DFT results

| Crystal | Case | Method | Remark | Principal ¹⁷O hyperfine value (smallest in size) [MHz] | Principal ¹⁷O hyperfine value (middle in size) [MHz] | Principal ¹⁷O hyperfine value (largest in size) [MHz] | Core-polarization part of the isotropic ¹⁷O hyperfine coupling [MHz] |
|---|---|---|---|---|---|---|---|
| alpha-quartz O2Si | N atom occupying an O lattice site (NO), charge +1, spin 1, about C1 symmetry, nucleus: O with 2 Si at 1.59 to 1.63 Å, 2.57 Å from the atom with the most spin | HSE | HSE06, which gave the structure, may spread the hole too far | -5.85 | -7.26 | -18.4 | 3.47 |